Calculated properties

[r²SCAN+rVV10] K3As (0001) [P63/mmc] covered by Bi2Te3 (0001) [R-3m], fit 2: work of separation = 0.434 J/m², shortest distance across = 3.39 Å, interface dipole = 2.04 eV
[r2SCAN meta-GGA] Li2Cu3 (P-1): work of adhesion to MgO(001) by r2SCAN = 0.49 J/m², energy of the interface with MgO(001) by r2SCAN = 1.54 J/m², wetting ratio with MgO(001) by r2SCAN = 0.26